DFT results

a Ga vacancy near the interface of Al2O3 on In0.5Ga0.5As(110), 5.0 Å into the In0.5Ga0.5As from interface 1, the upper (110) face of In0.5Ga0.5As against Al2O3, at a site bonded to 4 As; r2SCAN meta-GGA (remark: one site in one model; one charge is only metastable; the defect moves or rebonds away from this site; not converged with the cell's size; the same calculation in HSE06 missed its lab check); transition level above valence band of In0.5Ga0.5As (+1/0) 0.43 eV; transition level above valence band of In0.5Ga0.5As (0/-1) 0.33 eV